First-principles data

Q: What does DFT-r2SCAN give for NiAl (CsCl prototype), Σ3 (112)[11̄0] symmetric tilt grain boundary, Cl on Al site (substitutional at an Al site 1.3 Å from the GB plane, one solute per 0.80 nm²) (remark: not checked against measurements)?
A: The segregation energy from a substitutional site in bulk NiAl (negative if bound) is -0.75 eV.